* dissociative ionization of gaseous WCl₆ into WCl₅ + Cl⁺ + 2 e⁻ by electron impact: PBE0-D3(BJ)//ωB97X-D3(BJ) (remark: not checked against measurements) thermochemical threshold at 0 K 15.15 eV
* clean Si(001)-(2×1) surface with Ge as the topmost atomic layer, reaction SiH2Cl2(g) → SiHCl2* + H* (dissociative adsorption) at the two atoms of one dimer (bare Ge and bare Ge), periodic surface cell, 2.36 nm²: transition-state theory on rev-vdW-DF2//r2SCAN+rVV10 (remark: r2SCAN+rVV10 missed its lab check on barriers) lg(k/s⁻¹), adsorbed state → TS, at 800 °C 9.2, lg(k/s⁻¹), adsorbed state → TS, at 1000 °C 9.6
* reaction Ru(chd)* + O* → Ru* + cyclo[CH(O)CH2CH2CHCHCH]* on Ru(10-11), chd: 1,3-cyclohexadiene: rev-vdW-DF2 (remark: the saddle is only one stage's, and another may be higher; DFT didn't follow the whole path) r(Ru···C) of the scissile bond in the transition structure 3.96 Å, C-O separation at the saddle point for the nascent bond 1.46 Å, rigid-slab imaginary frequency at the first-order saddle point, given as a positive number 41 1/cm, total net Bader charge of the adsorbed species in the TS geometry -0.94 e, E_ZPE(TS) − E_ZPE(IS) 0.02 eV
* YPd in #63, no grain boundaries, completely diffuse surface scattering, orientation average: r2SCAN + a Boltzmann size-effect model (remark: not checked against measurements; its bulk resistivity comes from a calculation that missed its lab check) resistivity of a 5 nm wide square wire at 295 K 48.7 μΩ cm, resistivity of a 10 nm wide square wire at 295 K 32.8 μΩ cm, resistivity of a 20 nm wide square wire at 295 K 24.8 μΩ cm, resistivity of a 50 nm wide square wire at 295 K 20.3 μΩ cm
* 4H-SiC(0001), with one H on each top Si atom, after adsorbing 6.1 H per nm², 0.98 nm^2 surface supercell: RPBE//r2SCAN+rVV10 (remark: a rebuilt layer, which a real surface needn't reach; on the hexagonally stacked one of this polytype's two terraces; r2SCAN+rVV10 missed its lab check on level shifts) modification-induced vacuum level shift, measured against the potential deep inside the slab -0.25 eV
* Al(CH₂CHCH₂)I₂* on Al/Co-terminated CoAl(110): r2SCAN+rVV10//rev-vdW-DF2 (remark: the same calculation in rev-vdW-DF2 missed its lab check; an adsorbate has partly split; close to its periodic image, so may depend on the cell's size; some starts fell apart, so it may be short-lived; the slab's lower magnetic state isn't used) E_ad (negative = bound) -4.12 eV, formation energy relative to Al(s), CH₄(g), HI(g) and H₂(g) -2.37 eV
* Al2O3 in R-3c, corundum-type structure, in tension along [0001], other stresses relaxed: r2SCAN dilatation at 1% applied strain in tension 0.6 %, dilatation at 2.5% applied strain in tension 1.6 %, dilatation at 5% applied strain in tension 3.4 %, dilatation at 7.5% applied strain in tension 5.2 %, dilatation at 10% applied strain in tension 7.1 %, dilatation at 12.5% applied strain in tension 9.0 %
* EtSH adsorbed on bare wurtzite ZnO(10-10), coverage 0.75 per nm², reacted: split into C2H5S (on Zn) and H (on O), 1 S-H bond opened: ωB97M-V//r2SCAN+rVV10 (remark: not checked against measurements; other products may be lower) adsorption energy of the reacted state relative to the gas-phase molecule (negative if exothermic) -1.70 eV
* CoSi₂ in #225, freestanding 1.53 nm thick membrane with (111) surface orientation, made, [10-1] transport at 300 K, 15 atomic layers, two Si-terminated surfaces with an as-cut outer Si–Co interlayer distance of 0.77 Å: RPBE on rescaled r2SCAN geometries (remark: not checked against measurements) width-normalised ballistic conductance for a chemical potential shift of -0.2 eV 16.7 G₀/nm, width-normalised ballistic conductance for a chemical potential shift of -0.1 eV 15.8 G₀/nm, width-normalised ballistic conductance for a chemical potential shift of +0.1 eV 14.7 G₀/nm, width-normalised ballistic conductance for a chemical potential shift of +0.2 eV 12.7 G₀/nm
* amorphous SiO2 with 4.1 OH per nm², dichlorobis(cyclopentadienyl)hafnium adsorbed, 1.45 nm² cell: ωB97M-V//r2SCAN+rVV10 (remark: not checked against measurements; one patch of a glass that a learned potential made; the reference surface relaxed to a lower form; the slab has a lower form) non-dissociative adsorption energy (negative if bound) -1.39 eV
* reaction FeCl₃(g) + e⁻ → FeCl₂⁻(g) + Cl(g): r2SCAN-D4//ωB97X-D3(BJ) (remark: not checked against measurements) thermochemical threshold at 0 K 0.86 eV
* short-circuited NiAl(110)/wurtzite GaN(0001)/NiAl(110) capacitor, 8-cation-plane slab, NiAl in the CsCl structure epitaxially strained to the slab, atomically abrupt contacts, no domain walls: LDA on r2SCAN+rVV10 geometries (remark: the same calculation in HSE06 missed its lab check; a band edge is near the Fermi level in r2SCAN+rVV10, so carriers may spill into the film; in GaN, electron barriers came out too high and hole barriers too low) electron SBH at the interface on the tail side of the polarization vector 0.16 eV, conduction-band offset from the electrode Fermi level (P toward the interface) 0.92 eV, Φ_p (P pointing away from the interface) 1.80 eV, E_F − E_V at the interface that the polarisation points towards 1.04 eV